α-cristobalite SiO2(101) with 4.9 single silanols per nm², band of the Si-O stretch of O bonded to Ge and Si (mixed with the bend of OH bonded to Ge; Ge-O stretch of O bonded to Ge and Si; 2 modes per cell) at the reacting site before the step Ge-O-H* + Hf(NMe2)4 → Ge-O-Hf(NMe2)3* + HNMe2 (earlier: GeCl4 binds at O-H and loses Cl as HCl, then H2O replaces the grafted group's Cl with OH, releasing HCl (three times)), 1.6 nm² cell by DFT-PBEsol (remark: not checked against measurements) => infrared band strength per cell for out-of-plane polarisation 330 km/mol